Calculated properties

Within PET-OMAD-S (machine-learned potential), Mg3GeC2N6 (C2/m) (remark: doubtful: the cell and its end members may not have kept one structure) is found to have a mixing enthalpy with respect to R-3m MgCN2 and R-3m MgGeN2 of 206.6 meV/atom.